Computed values

crystal; symmetry; case; method; remark; calculated band gap [eV]; experimental value
O3PbTi; C2/m, no. 12; (010)-oriented surface, 3.8-Å-thick slab; HSE06; -; 4.3; -
GeSiTa; Fmm2, no. 42; -; r²SCAN; -; 0.0; GeSiTa (phase not stated): band gap 0 eV (metallic, no gap)
Bi2Hf3P2Zr; P3m1, no. 156; (11-20)-oriented surface, 7.6-Å-thick slab; PBEsol; -; 0.0; -
InLa2Zn; P4/mmm, no. 123; (110)-oriented surface, 10.6-Å-thick slab; vdW-DF2; -; 0.0; -
BaIn5Rh2; -; (010) thin film, thickness: approx. 8 Å, indexing: ordered cell, substitution: Ga for outermost In; PBEsol; -; 0.0; -
CsPdRbS2; Imm2, no. 44; (100)-oriented surface, 11.0-Å-thick slab; HSE06; -; 1.1; -
S3TeZn4; R3m, no. 160; (11-20)-oriented surface, 5.9-Å-thick slab; r2SCAN+D3(BJ)-ATM; -; 2.4; -
CRb; Pnma, no. 62; (010)-oriented surface, 11.7-Å-thick slab; AM05; doubtful; 3.2; -